Calculated properties

Formula  Space group  System  Functional  Remark  Defect formation enthalpy ΔHf [eV]
Al3InN4  P-43m  neutral Al antisite on the In site, 32-atom cell, from the pure elements  DFT (LDA)  doubtful: it includes the strain energy of another functional's geometry  -3.15
YSc3Al2N6  P3m1  neutral vacancy on the Y sublattice, 48-atom cell, from the pure elements  MACE-MPA-0 (machine-learned potential)  -  5.42
CoNi3Si8  Pm-3m  neutral vacancy on the Si sublattice, 24-atom cell, from the pure elements  MS2  doubtful: it includes the strain energy of another functional's geometry  1.55
WSiC2  P3m1  neutral vacancy on the C sublattice (next to 1 Si and 3 W), 36-atom cell, from the pure elements  MS2  doubtful: it includes the strain energy of another functional's geometry  -0.06
Ge5C  P-1  neutral vacancy on the Ge sublattice (site 2 of 5), 24-atom cell, Ge-rich  SevenNet-l3i5 (machine-learned potential)  -  1.54
Mg  Fm-3m  neutral interstitial Mg, 27-atom cell, from the pure elements  RPBE  -  2.29
Zr3SiO8  P-43m  neutral vacancy on the O sublattice (4-fold site), 48-atom cell, from the pure elements  r2SCAN+rVV10  doubtful: it includes the strain energy of another functional's geometry  6.59
Li2NbBiO6  R3  neutral Li antisite on the Nb site, 40-atom cell, from the pure elements  vdW-DF  doubtful: it includes the strain energy of another functional's geometry  10.00
InGaAs2  P1  neutral vacancy on the As sublattice (site 6 of 6), 24-atom cell, from the pure elements  PBE+D3(BJ)  doubtful: it includes the strain energy of another functional's geometry  1.74
Sn3Ge3Si4  Cm  neutral Si antisite on the Ge site (next to 1 Ge and 3 Si), 30-atom cell, from the pure elements  rev-vdW-DF2  doubtful: it includes the strain energy of another functional's geometry  0.08
ZrSi4GeN8  I-4  neutral N vacancy (next to 2 Si), 28-atom cell, from the pure elements  DFT-r2SCAN  -  3.41
hcp Y  P63/mmc  neutral H interstitial, 36-atom cell, from the pure elements  DFT (LDA)  doubtful: it includes the strain energy of another functional's geometry  -1.34